- Lu2CoNi3 (R-3m): HSE06 calculated energy gap 0.0 eV
- Ta2WCN2 (Cm): SG4 calculated energy gap 0.0 eV
- Ga3AlPN3 (No. 6), -0.8% uniaxial strain along [100]: HSE06 calculated energy gap 0.8 eV
- strontium cobalt phosphide (SrCo2P2) (No. 154), on the lattice of SrIr2P2: PBE0-1/3 (remark: doubtful) calculated energy gap 1.5 eV
- Hf-Ta-Nb compound HfTa2Nb2 (No. 12): PBEsol calculated energy gap 0.0 eV
- ruthenium palladium nickel germanide (RuPd2NiGe2) (No. 115), +1% uniaxial strain along [001]: r²SCAN+rVV10 calculated energy gap 0.0 eV
- ordered Cd0.5Hg0.25Zn0.25Se (No. 115): LDA (remark: doubtful: the gap is so narrow that the bands may be crossed or inverted) calculated energy gap 0.0 eV
- Ca-Ga-Al compound CaGa3Al (No. 107): HISS calculated energy gap 0.0 eV
- Ga3TeSe2 (No. 8), +1% biaxial strain in the (001) plane: HSE06+D3(BJ) calculated energy gap 1.3 eV
- lanthanum aluminum oxide (La4Al2O) (No. 139): HSE06 calculated energy gap 0.0 eV
- Pd-In compound PdIn (No. 166): r²SCAN+SOC calculated energy gap 0.0 eV; vs experimental value: PdIn (B2, Pm-3m): band gap = 0 eV (a metal, no gap)
- GaIn4P2As3 (Imm2): r²SCAN50 calculated energy gap 2.9 eV